DFT results

Pb3Sn2Se4S (space group Cm) / DFT-PBEsol / energy of mixing from Pb3Sn2S5 and Pb3Sn2Se5 in the C2/m structure: 3.824 meV/atom
Sn2Pb3Se2S3 (space group C2/m, #12) / DFT (LDA) / energy of mixing from Pb3Sn2S5 and Pb3Sn2Se5 in the C2/m structure: 6.311 meV/atom